r²SCAN predicts that a slab model of the (101) surface of intermetallic Sc5Cu4Al (film thickness ~13 Å, {510}-oriented with respect to the parent cubic axes, Pd in place of the outermost Cu) (remark: doubtful) has an E_vac − E_F of 3.74 eV.
rSCAN gives the neutral As vacancy (VAs) in tetragonal magnesium nickel arsenide (MgNi4As2) (P42/mnm) (relative to the pure elements, supercell of 28 atoms) (remark: doubtful: it includes the strain energy of another functional's geometry) a defect formation energy of 1.92 eV.
LDA gives a slab model of the (110) surface of intermetallic PtAu3 (film thickness ~8 Å, {100}-oriented with respect to the parent cubic axes, Fe in place of the outermost Au) an E_vac − E_F of 4.37 eV.
PET-OMat-S (machine-learned potential) gives an orthorhombic MgCd2SSe2(010) slab (Immm) (thickness t = 11.0 Å) a surface energy γ of 0.24 J/m^2.
PET-OMat-S (machine-learned potential) gives substitutional Sb on the Cd site (SbCd) (site 2 of 2) in monoclinic magnesium cadmium zinc selenide (MgCd2Zn3Se6) (Cm) (1 out of 6) a substitution energy E_sub of 2.14 eV.
HSE06 gives a slab model of the (010) surface of manganese chromium tantalum oxide (MnCr2TaO8) (slab thickness of about 10 Å, indexed in the ordered cell, O atoms nearest the surface replaced with S) (remark: doubtful: the cells may differ in a second way, such as a distortion that only some of them made, so their differences needn't come from the stated change) an E_vac − E_F of 5.76 eV.
HSE06 gives a monoclinic intermetallic WIrRh(010) slab (P21/m) (thickness t = 4.3 Å) a density of states within about 0.2 eV of the Fermi energy of 0.615 states/eV per atom.
HSE06 predicts that the (11-20) face of trigonal magnesium cadmium zinc selenide (Mg2CdZnSe4) (P3m1) (thickness t = 6.3 Å) has an electron affinity χ of 3.29 eV.
r2SCAN+D3(BJ)-ATM predicts that rhombohedral Y2CBr2 (R-3m) (remark: doubtful) has a harmonic mean of the directional hole effective masses of 0.989 m0.
r²SCAN gives the (11-20) face of rhombohedral copper sulfide (CuS2) (R-3m) (thickness t = 12.7 Å) an avg. NN distance r_NN of 2.141 angstrom, a height difference between the highest and lowest nuclei in the film of 10.99 angstrom and a shortest interatomic distance of 2.019 angstrom.
r2SCAN+SOC predicts that tetragonal NiTeO (P4/nmm) has a density of states within about 0.4 eV of the Fermi energy of 0.732 states/eV per atom.
r²SCAN predicts that substitutional Zn on the Cd site (ZnCd) in tetragonal intermetallic BaPt2Cd4 (P42/mnm) (1 out of 16) has a substitution energy E_sub of 0.01 eV.
PET-OMat-S (machine-learned potential) predicts that Co substituting for Ru (14-fold site) in NbRu2RhAl2 (P4mm) (1 in 8) has a substitution energy E_sub of 0.52 eV.
optB88-vdW predicts that substitutional O on the C site (OC) (next to 6 Zr) in trigonal Hf3Zr3C2N4 (P3m1) (1 out of 6) has a density of states within about 0.4 eV of the Fermi energy of 0.272 states/eV per atom.
rev-vdW-DF2 predicts that substitutional Bi on the Se site (BiSe) in cinnabar-type HgSe (P3221) (1 out of 12) has a calculated HOMO-LUMO energy gap ΔE_HL of 0.000 eV.
r2SCAN+D3(BJ)-ATM gives substitutional P on the O site (PO) (site 1 of 7) in triclinic yttrium tantalum oxide (Y3TaO7) (P-1) (1 out of 28) a calculated HOMO-LUMO energy gap ΔE_HL of 1.080 eV.
EV93 predicts that orthorhombic intermetallic TbZn3 (Pnma) has a magnetic moment per atom of 1.54 μB per atom.
HISS gives substitutional Ga on the Mg site (GaMg) in cubic magnesium telluride (MgTe) (F-43m) (1 out of 16) a calculated maximum gap around the Fermi energy of 1.999 eV, a calculated HOMO-LUMO energy gap ΔE_HL of 0.593 eV, a net magnetic moment of the simulation cell (spin only) of 1 μB and a largest on-site spin moment of 0.242 μB. Measurements on undoped MgTe (zincblende, F-43m) find a band gap of 3.4 eV (direct, low temperature).
r²SCAN gives the neutral C vacancy (VC) (site 1 of 4) in triclinic MoSi3C4 (P1) (relative to the pure elements, supercell of 32 atoms) a defect formation energy of 3.15 eV.
HSE06 gives rubidium at the potassium position in hexagonal ordered Cs$_{2.5}$K$_{0.5}$Bi (P$\bar{6}$m2) (1 in every 4 substituted) a calculated maximum gap around the Fermi energy of 0.241 eV and a calculated HOMO-LUMO energy gap ΔE_HL of 0.241 eV.
TM predicts that a slab model of the (001) surface of aluminum selenide (Al5Se8) (around 10 angstroms thick, outermost selenium swapped out for tellurium) has an E_vac − E_F of 5.38 eV.
PBEsol gives tetragonal intermetallic FeCoPt4Ni2 (I4/mmm) a lowest zone-center optical phonon frequency (negative if imaginary) of 84.69 cm-1.
r²SCAN predicts that a neutral N vacancy (next to 3 Mo and 3 W) in Ta2W2MoN5 (P-6m2) (40-atom cell) has a density of states within about 0.4 eV of the Fermi energy of 0.319 states/eV per atom.
r²SCAN predicts that V substituting for Fe (site 1 of 2) in Fe3O4 (Cmcm) (1 in 18) (remark: not the ground state; doubtful: the average over energy may be far from the value at the Fermi level itself, and can even change the other way) has a spin polarization P close to the Fermi level of -61.89 %.